DFT results

rev-vdW-DF2 predicts that surface-bound CH3CHNCH3 on aluminum-terminated Ni2Al3(10-11) (remark: this method missed its lab check on binding energies) has a harmonic free energy of adsorption at 10 Pa (200 °C) of -0.90 eV, a harmonic free energy of adsorption at 10 Pa (300 °C) of -0.62 eV and a harmonic free energy of adsorption at 10 Pa (400 °C) of -0.34 eV.